Simulation summary

Within HISS, Cl5Fr2OTa (I4mm, tetragonal) is found to have a conduction-band effective mass of 1.84 m₀. Within r2SCAN+SOC, ordered Ta0.1875Nb0.8125 (Amm2, orthorhombic) is found to have a D(E) averaged from about 0.4 eV below to about 0.4 eV above EF of 1.353 states/eV per atom. Within PBEsol, MgRu4Ti5Zr2 (I4mm, tetragonal) (dopants close together) is found to have a D(E) averaged from about 0.4 eV below to about 0.4 eV above EF of 0.729 states/eV per atom and a pair interaction energy (negative = attractive) of 0.245 eV. A neutral Ta-on-Hf antisite (TaHf) in a sheet of HfSe6TaZr (supercell of 36 atoms) was studied in LDA, where its work function Φ equals 5.4 eV. Within HSE06+D3, a sheet of AlPSiS (P3m1) (2 layers) (remark: doubtful) is found to have an ionization potential (IP) of 6.8 eV. Within SG4, substitutional Li on the Zn site (LiZn) in LaSiZn (P6_3/mmc, hexagonal) (on 1 of 12 sublattice sites) (remark: doubtful: it includes the strain energy of another functional's geometry) is found to have a substitution energy E_sub of 0.7 eV. A neutral vacant Al site (VAl) (site 2 of 2) in Al3Ni2U (Cmmm, orthorhombic) (36-atom cell, chemical potentials of the pure elements) was studied in PBEsol, where its ΔEf equals 2.1 eV. A (110)-oriented surface of CoIrTi4 (P4/mmm, tetragonal) (8.5 Å slab) was studied in r2SCAN+rVV10, where its magnetization M equals 0.2 Bohr magnetons per atom. Cd3S2Se2Te2Zn3 (Cm, monoclinic) was studied in PBEsol (remark: doubtful: the gap is so narrow that the bands may be inverted), where its conduction-band effective mass equals 0.07 m₀. A (11-20)-oriented surface of CaSiZn (P6_3/mmc, hexagonal) (10.4 Å slab) was studied in MS-B86bl (remark: doubtful: it includes the strain energy of another functional's geometry), where its surface energy γ equals 1.1 J/m2. Within HISS, a neutral Cu-on-Ni antisite (CuNi) (site 1 of 2) in Al3CuNi2 (P2_1/m, monoclinic) (supercell of 24 atoms) is found to have a D(E) averaged from about 0.4 eV below to about 0.4 eV above EF of 0.199 states/eV per atom. Within r2SCAN, a (100) film of LuAu3 (about 7 Å thick) is found to have a work function Φ of 4.3 eV. A slab cut parallel to the (010) plane of LuO4Y (thickness ≈ 7 Å, indices referred to the ordered cell, La substituted for the outermost Lu) was studied in r2SCAN, where its ionization potential (IP) equals 4.1 eV. As2La6P3Se (P-1, triclinic) was studied in optB88-vdW, where its D(E) averaged from about 0.4 eV below to about 0.4 eV above EF equals 0.216 states/eV per atom. Ag2Pd5Zr (I4/mmm, tetragonal) was studied in HSE06, where its D(E) averaged from about 0.4 eV below to about 0.4 eV above EF equals 0.288 states/eV per atom. A neutral Cu-on-Fe antisite (CuFe) in CuFeO3 (R-3, rhombohedral) (40-atom cell, chemical potentials of the pure elements) was studied in r2SCAN (remark: not the ground state; doubtful), where its ΔEf equals 2.7 eV. Within HSE06, substitutional Li on the Pd site (LiPd) (12-fold site) in GeInPd5 (P4/mmm, tetragonal) (on 1 of 20 sublattice sites) is found to have a D(E) averaged from about 0.4 eV below to about 0.4 eV above EF of 0.201 states/eV per atom. LiRbTe (P4/nmm, tetragonal) was studied in r2SCAN, where its conduction-band effective mass equals 0.26 m₀. rubidium copper trichloride (RbCuCl3) (I4/mmm, tetragonal) was studied in r2SCAN (remark: doubtful: the cells may be in different spin or electronic states, so their differences needn't come from the stated change), where its calculated widest gap in the density of states around EF equals 3.047 eV. Substitutional Te on the Cl site (TeCl) in CClO2Pb (C2/m, monoclinic) (on 1 of 8 sublattice sites) was studied in DD-RSH-CAM, where its calculated gap between the highest occupied and lowest unoccupied levels equals 2.116 eV, its total spin magnetic moment of the cell equals 1 μ_B and its largest on-site spin moment equals 0.652 μ_B. Within r2SCAN-L, RuPd5GeSi2 (Amm2) (remark: doubtful: it includes the strain energy of another functional's geometry) is found to have a formation energy of -0.4 eV per atom. Within WC, a neutral Te vacancy (site 3 of 3) in Pb4SnSe2Te3 (Imm2) (30-atom cell, from the pure elements) (remark: doubtful: it includes the strain energy of another functional's geometry) is found to have a ΔEf of 2.2 eV. copper germanate (CuGeO3) (C2/m, monoclinic) was studied in EV93 (remark: not the ground state; doubtful), where its hole eff. mass (directional harmonic avg.) equals 2.346 m₀. Within HSE06, a neutral vacant Si site (VSi) in ordered TiSi0.5Ge1.5 (C222, orthorhombic) (36-atom cell, chemical potentials of the pure elements) (remark: doubtful: it includes the strain energy of another functional's geometry) is found to have a ΔEf of 2.1 eV. Within PBEsol, a (010)-oriented surface of Al2InSb3 (Cc, monoclinic) (20.0 Å slab) is found to have a surface energy γ of 0.5 J/m2. A (100)-oriented surface of Ir8Pd (I4/mmm, tetragonal) (8.1 Å slab) was studied in r2SCAN, where its surface energy γ equals 3.1 J/m2. A neutral B interstitial defect (B_i) in MnNi14V (P4/mmm, tetragonal) (supercell of 32 atoms) was studied in PBEsol, where its D(E) averaged from about 0.4 eV below to about 0.4 eV above EF equals 1.345 states/eV per atom, its electron spin polarization in an energy window around EF equals -13.09 %, its total spin magnetic moment of the cell equals 11.41 μ_B and its largest on-site spin moment equals 2.708 μ_B. Within HSE06, the (001) surface of YAuSi (Pnma) (15.4 Å film) is found to have a work function Φ of 3.0 eV. A neutral vacant Se site (VSe) in cesium hexachloroselenate (Cs2SeCl6) (Fm-3m, cubic) (36-atom cell, chemical potentials of the pure elements) was studied in r2SCAN+D3(BJ)-ATM (remark: doubtful: it includes the strain energy of another functional's geometry), where its ΔEf equals 4.7 eV. Substitutional Y on the Ca site (YCa) in BiCaIO2 (I4mm, tetragonal) (on 1 of 5 sublattice sites) was studied in HSE06 (remark: doubtful: it includes the strain energy of another functional's geometry), where its substitution energy E_sub equals -0.4 eV. The (100) surface of CuZn3Ga (Cmcm) (6.4 Å film) was studied in PET-OMat-S (machine-learned potential), where its surface energy γ equals 0.7 J/m2. InAlS3 (Cmc21) was studied in r2SCAN+D3(BJ)-ATM, where its atomic volume equals 22 Å3/atom.